Calculated properties

## pristine W(110), bis(ethylcyclopentadienyl)ruthenium adsorbed on a full inhibitor layer of pyridine (bound by pyridine → C5H4N* + ½ H2; 4.7 per nm²), less one molecule per cell,, in-plane cell area 1.48 nm², pressure of the gas 10 Pa
transition-state theory on optB88-vdW//r²SCAN+rVV10 results
remark: not checked against measurements; with estimated vibrations
log10 of the equilibrium fractional coverage by the intact molecule, ignoring reactions (250 °C): -4.0